r2SCAN gives the Y-Fe-Os compound Y2FeOs3 (space group R-3m, rhombohedral) a V/N of 17.6 A^3/atom.